crystal; symmetry; case; theory; result
(112̄0)-oriented ordered Ge₀.₇₅Si₀.₂₅ surface; R3m, no. 160; H-terminated 4.0 Å slab; HSE06@PBE; ionisation energy 5.31 eV
ordered Hf₀.₅Zr₀.₅Se₁.₅Te₀.₅; P2₁/m, no. 11; -; PBE+D3(BJ); average volume per atom 25.5 Å³ per atom